First-principles data

gas-phase ion-pair formation e⁻ + SiH2(NEt2) → SiH(NEt2)⁺ + H⁻ + e⁻ by CCSD(T)//ωB97X-D3(BJ) (remark: not checked against measurements) -> thermochemical threshold energy at 0 K 9.24 eV
bare W(110), reaction Mo(NtBu)2(NMe2)2 → Mo(NtBu)2(NMe2)* + NMe2* (Mo(NtBu)2(NMe2)2 = bis(tert-butylimido)bis(dimethylamido)molybdenum) at a full inhibitor layer of ethanol (bound by EtOH → C2H5O* + ½ H2; 6.7 per nm²), less one molecule per cell,, 1.48 nm² cell by optB88-vdW//r2SCAN+rVV10 (remark: not checked against measurements; its electronic state is in doubt; the reference layer relaxed to a lower form) -> transition-state energy (relative to the separated reactants) 2.06 eV, activation barrier (from the adsorbed state) 3.11 eV, shift of the transition-state energy by the inhibitor (inhibited less uninhibited surface, each at its best site) 6.86 eV
Ge(001)-2×1 without spectator adsorbates, band of the Ge-H stretch of GeH bonded to three Ge (one mode per cell) at the reacting site before the step I* + H* → HI(g) (at facing atoms of two dimer rows (Ge-I and Ge-H)), cell area 2.6 nm² by rev-vdW-DF2 -> harmonic wavenumber 1982 cm-1
CF$_{2}$ on clean Al(111), intact molecule, surface coverage 0.91 nm^-2 by vdW-DF2 (remark: at best metastable, as a reacted form is lower in r2SCAN+rVV10) -> shortest bond from adsorbate C to surface Al 2.09 Å
amorphous SiO$_{2}$ surface with an OH density of 4.1 nm⁻², reaction Ru(tmm)(CO)3 → Ru(tmm)(CO)2* + CO (Ru(tmm)(CO)3 = tricarbonyl(trimethylenemethane)ruthenium), A = 1.45 nm², P = 10 Pa by transition-state theory on rev-vdW-DF2//r2SCAN+rVV10 (remark: this method missed its lab check on sticking probabilities; one patch of a glass that a learned potential made; the adsorbed and transition states count from slightly different forms of the surface; the saddle may be that of another motion; the slab has a lower form; with estimated vibrations) -> log10 of the rate constant of the reaction from the adsorbed state in s⁻¹ (250 °C) -4.9
amorphous In-Zn oxide (In:Zn = 1:3), O atom (bonded to 2 In and 2 Zn; 3.81 Å from the defect) at an O vacancy (charge 0; the missing O was bonded to 2 In and 2 Zn; nearest metals Zn at 1.6 Å, In at 2.0 Å, Zn at 2.2 Å, In at 2.6 Å and Zn at 2.7 Å) by DFT-r2SCAN (remark: such values missed their lab check; a learned potential made the glass; it may ionize in a larger cell) -> quadrupole coupling C_Q of ¹⁷O 2.07 MHz, field-gradient asymmetry η 0.34
m-zirconium oxide, Co$_{\mathrm{Zr}}$ defect, spin state with total moment 4 μB for defect charge -1 and 3 μB for defect charge -2 by DFT-r2SCAN (remark: from an extrapolated curve; such barriers missed their lab check, and real ones can be far lower) -> classical capture barrier from the configuration-coordinate curves (electron capture at charge -1) 0.75 eV
H2S adsorbed on 4H-SiC(000-1), with one H on each top C atom, coverage 1.02 per nm², intact by HSE06-D3//r2SCAN+rVV10 (remark: not checked against measurements) -> adsorption energy (negative if bound) -0.22 eV
amorphous In-Ga oxide (In:Ga = 1:1), O atom (bonded to 3 In; to 3 In and 1 Ga without the defect; 3.84 Å from the defect) at an O vacancy (charge +2; the missing O was bonded to 3 In; nearest metals In at 1.9 Å, In at 2.3 Å, In at 2.4 Å, In at 3.1 Å and Ga at 3.2 Å) by HSE06 on r2SCAN geometries (remark: such values missed their lab check; a learned potential made the glass) -> quadrupole coupling C_Q of ¹⁷O 4.69 MHz
low-density amorphous InGaZnO$_{4}$ (5.24 g/cm³), In atom (bonded to 4 O; 2.51 Å from the defect) at an O vacancy holding one H (charge +1; as H on metal; the missing O was bonded to 1 In, 1 Ga and 1 Zn; nearest metals Ga at 1.6 Å, Zn at 2.1 Å, In at 2.5 Å, Zn at 3.0 Å and In at 3.6 Å) by DFT-r2SCAN (remark: not checked against measurements; a learned potential made the glass; without the cell's charged background, about 0.2 eV higher per unit of positive charge; with the core hole its sign may differ) -> initial-state In 1s binding-energy shift (relative to its element's mean in the defect-free film) 0.39 eV, initial-state In 1s binding-energy shift (relative to the same atom without the defect) 0.31 eV
AlH adsorbed on Rh(111) by rev-vdW-DF2 (remark: this method missed its lab check) -> formation energy (against Al(s) and H2(g)) -1.44 eV
TiSi2 in Fddd, free-standing 0.81 nm diameter [010] nanowire, with a the shortest axis and c the longest, 30 atoms per repeat, as Ti10Si20 by DFT-r2SCAN -> share of the bulk's bonds lost in the ideal cut (bonds of up to 3.06 Å) 30 %, share of undercoordinated atoms in the ideal cut 80 %
homonuclear pair of neutral fluorine atoms in isolation, lowest potential curve found, separated-atom asymptote set to zero by scalar-relativistic MP2 (remark: not checked against measurements) -> interaction energy (0.07 Å apart) 10527.0 eV, interaction energy (0.1 Å apart) 6252.4 eV, interaction energy (0.125 Å apart) 4378.2 eV, interaction energy (0.15 Å apart) 3215.6 eV, interaction energy (0.2 Å apart) 1933.2 eV, interaction energy (0.25 Å apart) 1267.0 eV
gas-phase dissociative electron attachment e⁻ + tBu → CMe2⁻ + CH3, parent molecule: tert-butyl radical by CCSD(T)//ωB97X-D3(BJ) (remark: not checked against measurements) -> thermochemical threshold energy at 0 K 3.67 eV
adsorbed CH$_{3}$C(C)C on Ni(111) by rev-vdW-DF2 (remark: this method missed its lab check) -> formation energy (against CH4(g) and H2(g)) 4.56 eV
monoclinic gallia, Nb$_{\mathrm{Ga}}$ defect, Ga_oct site, charge state +2, n$_{def}$ = 1 × 10²⁰ cm⁻³, scattering by free carriers not included by HSE06 (partly with r2SCAN force constants) + T-matrix and Boltzmann transport (remark: the same calculation in r2SCAN missed its lab check on dopants that give free carriers) -> mean phonon-defect scattering rate from the mass change alone (1.5 THz) 0.052 ns⁻¹, mean phonon-defect scattering rate from the mass change alone (2 THz) 0.21 ns⁻¹, mean phonon-defect scattering rate from the mass change alone (3 THz) 1.6 ns⁻¹, mean phonon-defect scattering rate from the mass change alone (4 THz) 9.7 ns⁻¹, mean phonon-defect scattering rate from the mass change alone (6 THz) 6.3 ns⁻¹